DFT results

## orthorhombic AgPbSn [Fmmm]
MACE-MPA-0 (machine-learned potential) results
mean atomic volume: 25.6 Å3/atom